Simulation summary

| Formula | Symmetry | Theory | Remark | Result |
|---|---|---|---|---|
| orthorhombic TaMoAsP | Imm2, No. 44 | rSCAN | - | near-Fermi-level density of states (DOS, window half-width ≈ 0.2 eV) 0.358 states/eV per atom; avg. Fermi velocity vF 5.026 10⁵ m/s |
| tetragonal Pt2NiGa | P4/mmm, No. 123 | HSE06 | doubtful: the run may have ended in a false, metastable or unconverged electronic or spin state | magnetic moment per atom 0.31 μ_B/atom |
| orthorhombic Cs4AuBr3 | Cmmm, No. 65 | PBEsol | - | electron band mass 0.61 mₑ |
| monoclinic Na2Tl3Br5 | C2/m, No. 12 | r²SCAN | doubtful | electron band mass 0.47 mₑ |